DFT results

## Ga3BN4 [Cm, monoclinic]
HSE06 results
magnetic moment: 0.00 μB per atom

## LiHg2GaS4 [I-42m, tetragonal]
r2SCAN results
magnetic moment: 0.00 μB per atom

## Pt5HgP [P4/mmm, tetragonal]
r2SCAN results
magnetic moment: 0.00 μB per atom

## La2Pd3Cu2 [Cmcm, orthorhombic]
r2SCAN results
magnetic moment: 0.00 μB per atom